Computed values

Formula; Symmetry; System; Theory; Remark; Result
TiSn3S6Se2; C2, monoclinic; at 1.5 GPa; r2SCAN; -; "lattice constant a 12.49 Å; lattice constant b 7.315 Å; lattice constant c 7.306 Å; density 4.538 g/cm³; mean distance to the nearest neighbour 2.510 Å; shortest distance from S to its first shell of neighbours 2.387 Å"
argon; Im-3m, cubic; at 2 GPa; rVV10; doubtful; hole mass (harmonic mean over directions) 1.708 m_e
Ag12In3Sn; P4/mmm, tetragonal; -; HSE06; -; density of states within about 0.4 eV of the Fermi level 0.255 states/eV per atom
MoReS4; P21/m; at 8 GPa; r²SCAN+D3(BJ); -; density of states within about 0.4 eV of the Fermi level 0.267 states/eV per atom
HfSn3S6Se2; P3m1, trigonal; +3% biaxial strain in the (10-10) plane, other dimensions held; HSE06+D3; -; "mean distance to the nearest neighbour 2.577 Å; shortest distance from Hf to its first shell of neighbours 2.544 Å; longest distance from Hf to its first shell of neighbours 2.570 Å"
SiSn; I-4, tetragonal; +1.6% biaxial strain in the (001) plane; r2SCAN; -; "hole mass (harmonic mean over directions) 0.116 m_e; energy relative to the unstrained cell 4.710 meV/atom; mean in-plane stress, positive in tension 1.728 GPa"
MnPbTeO6; P312, trigonal; -; r2SCAN; not the ground state; formation energy -1.57 eV/atom
Na3BrI2; Cc; P1 order with 56% unlike pairs; MACE-MPA-0 (machine-learned potential); -; bulk modulus 12 GPa
C5H12O4; I-4, tetragonal; at 8 GPa; DSH; -; calculated smallest direct gap 9.506 eV
NaBaVF6; P312; -0.5% biaxial strain in the (0001) plane; sX-LDA; -; largest spin moment on one atom 1.924 μB
Hf3Rh4Ni; P4/mmm; on the lattice of Ti3Rh4Ni; PBEsol; -; calculated band gap 0.00 eV
NbMo2SiC4; P3m1, trigonal; P3m1 order with 40% unlike pairs; PBEsol; -; volume 12.3 Å³/atom